When anti-Ruddlesden-Popper Ca4Sb2O (space group I4/mmm) is calculated with HSE06 hybrid DFT, the calculated electronic band gap is 1.56 eV.

We ran r2SCAN+rVV10 on RbCrSnSe4 (space group Pm) and found that its energy separation between the highest and second-highest valence bands at the VBM k-point is 0.06 eV, its closest approach in energy of the next band to the lowest conduction band in the vicinity of the CBM is 1.09 eV and its minimum splitting between the top two valence bands near the VBM is 0.00 eV.

When KAl(SeO4)2 (space group P-3, trigonal) is calculated with r2SCAN meta-GGA, the net spin moment is 0.00 Bohr magnetons per atom.

We ran DFT (PBEsol) on La4P3Se (space group Pm-3m, cubic) and found that its electron-phonon resistivity at 300 K is 25.9 μΩ·cm.

When ordered MoBTe0.5Se2.5 (space group P3m1, trigonal) is calculated with r2SCAN+D4, the net spin moment is 0.00 Bohr magnetons per atom.

We ran r2SCAN meta-GGA on Pb2SbTe (space group P4/nmm, tetragonal) and found that its D_calc is 8.26 g/cm³, its energy relative to competing phases is 74 meV atom⁻¹, its cohesive energy E_c is 2.82 eV/atom and its D(E_F) is 0.47 per eV per atom.

We ran r2SCAN meta-GGA on SrHgAs2O7 (space group P-1, triclinic) and found that its static relative permittivity is 10.9.

We ran anisotropic Eliashberg theory in PBEsol on Mg3Ga2Al4 (space group P-62m) and found that its critical temperature within the anisotropic Migdal–Eliashberg formalism is 0.3 K.

We ran r2SCAN meta-GGA on SrPtGa (space group Pnma, orthorhombic) and found that its width of the hyperbolic energy window is 0.00 eV, its chroma C* is 6, its CIELAB L* is 76, its red–green coordinate a* is -4, its b* is 4 and its minimum plasma energy over polarizations is 3.41 eV.

We ran r2SCAN meta-GGA on Zr3Ru3Sb2As (space group P-62m, hexagonal) and found that its ΔH_f is -0.69 eV/atom.

When Li6Zr2Pt4Cd3 (space group I4/mmm) is calculated with DFT (PBEsol), the D_calc is 9.07 g/cm³ and the D(E_F) is 0.44 per eV per atom.

When LiBa2Bi3 (space group I4mm, tetragonal) is calculated with r2SCAN+rVV10, the flat-surface solar absorptance is 46 %, the quasi-static Q_LSPR (−ε_1/ε_2) at 1064 nm is 3.67, the R(1064 nm) is 71 %, the visible light transmission (VLT) at 10 nm film thickness is 64 % and the polarization-dependent reflectance difference (1064 nm) is 65 points.

When CsNaHfF6 (space group P6_3mc, hexagonal) is calculated with r2SCAN+rVV10, the mean atomic volume is 19.6 A^3/atom.

We ran r2SCAN meta-GGA on Pt2HfO6 (space group P-31m, trigonal) and found that its mean atomic volume is 11.4 A^3/atom.

We ran r2SCAN+rVV10 on SnTa2O6 (space group C2/c) and found that its calculated Kane energy at the minimum direct band gap is 0.00 eV.

We ran DFT (PBEsol) on MgFe2B2 (space group I4/mmm, tetragonal) and found that its D_calc is 5.36 g/cm³ and its D(E_F) is 0.52 per eV per atom.

When Bi2GeTe3 (space group P4/mmm, tetragonal) is calculated with r2SCAN+D4, the D_calc is 7.48 g/cm³, the energy relative to competing phases is 175 meV atom⁻¹ and the D(E_F) is 0.31 per eV per atom.

We ran r2SCAN meta-GGA on LiP2 (space group C2/m) and found that its calculated electronic band gap is 1.16 eV.

When CdSb2S4 (space group R-3m, rhombohedral) is calculated with r2SCAN+rVV10, the D_calc is 4.95 g/cm³, the energy relative to competing phases is 58 meV atom⁻¹ and the cohesive energy E_c is 3.14 eV/atom.

We ran r2SCAN+rVV10 on Cu2Te2I (space group Immm, orthorhombic) and found that its net spin moment is 0.00 Bohr magnetons per atom.

We ran r2SCAN+rVV10 on CsY(TeO3)2 (space group P-3) and found that its D_calc is 3.94 g/cm³, its energy relative to competing phases is 141 meV atom⁻¹ and its cohesive energy E_c is 4.65 eV/atom.

When InGeTe3 (space group R-3, rhombohedral) is calculated with HSE06 hybrid DFT, the mean atomic volume is 34.3 A^3/atom.

We ran HSE06 hybrid DFT on BiI3 (space group C2/m, monoclinic) and found that its calculated electronic band gap is 2.55 eV. In experiments on BiI3 (R-3), the band gap is 1.7 eV.

When KPd3HgSe2 (space group R-3m, rhombohedral) is calculated with r2SCAN meta-GGA, the ΔH_f is -0.56 eV/atom.